Q: What does DD-PBE0 on HSE06 geometries give for the (V_Si + C_Si) complex in diamond cubic silicon (charge +1, spin 1/2, about C3v symmetry, nucleus: Si with 3 Si at 2.34 to 2.37 Å, 4.34 Å from the atom with the most spin, mean of 3 alike) (remark: sensitive to the k-mesh)?
A: The net spin on the atom (in its Voronoi cell) is 0.011 electrons.

Q: What does r2SCAN on r2SCAN+rVV10 geometries give for an F atom (bonded to Ta; F-Ta 1.87 Å; one of 4 alike) of intact adsorbed TaF5 on low-cristobalite SiO₂ (101) facet terminated by single silanols at 4.9/nm² (adsorbate coverage of 0.61 per nm²)?
A: The Bader charge of F (ground state) is -0.63 e, the Bader charge of F (with the core hole, counting its charge) is 0.07 e and the adsorbate's gain of Bader electrons with the core hole (which overstates the charge transfer) is 0.07.

Task: estimate the PBEsol on r2SCAN geometries result for Au_i in amorphous Ta₄N₅ (initially placed in the largest voids and relaxed, averaged over sites) (remark: the same calculation in r2SCAN missed its lab check; a learned potential made the glass; the glass settled further at some sites; single hops understate the barrier to diffusion).
Answer: barrier of the easiest single hop 2.14 eV and solution energy at the easiest hop's saddle (against bulk Au) 2.97 eV

Task: estimate the PBEsol result for the tetragonal (P42/nmc) phase of ZrO₂ doped with La on 6.25% of cation sites, with 1.56% of the O sites vacant for charge compensation (on a (111) polar-phase template at 0% epitaxial strain, in its own energetically favored orientation, one Zr₃₀La₂O₆₃ quasirandom configuration) (remark: not checked against measurements).
Answer: mean optical permittivity 5.50